formula	system	functional	remark	minimum He ion energy to give the threshold recoil [eV]	minimum Ne ion energy to give the threshold recoil [eV]	minimum Ar ion energy to give the threshold recoil [eV]	minimum Kr ion energy to give the threshold recoil [eV]	minimum Xe ion energy to give the threshold recoil [eV]	minimum electron energy to give the threshold recoil [keV]
amorphous HfO2 bearing F, in a rearranged configuration	recoil ejection of F from the surface, topmost F, bonded to 1 surface Hf atom, initial velocity along the outward normal, 1.19 nm² supercell, T = 0 K	r2SCAN molecular dynamics	not checked against measurements; the fragment may still share charge with the slab where its flight was stopped; a learned potential made the glass; from the kinematics of one elastic head-on hit from behind, so not a sputtering threshold	13.6	7.84	8.96	13.0	17.7	63.8
W(110), with half a layer of O in threefold hollows (2×1)	recoil ejection of O from the surface, kick 50° from the outward normal at a random open azimuth to the O atom, which has 3 O-W bonds to the surface and is outermost, 1.13 nm² cell at 0 K	r2SCAN molecular dynamics	this method missed its lab check on differences between elements' cohesive energies; from the kinematics of one elastic head-on hit from behind, so not a sputtering threshold	13.7	8.86	10.7	16.2	22.6	60.2